Computed values

With HSE06, we obtain for a Ca–Cd defect pair (Ca_Ga–Cd_Ga) in α-GaN (M_tot = 1 μ_B at q = +1, M_tot = 0 μ_B at q = 0) (remark: the spin is unsure; may be a broken-symmetry spin state; such barriers missed their lab check, and real ones can be far lower) a classical capture barrier from the configuration-coordinate curves (hole capture at charge 0) of 0.06 eV.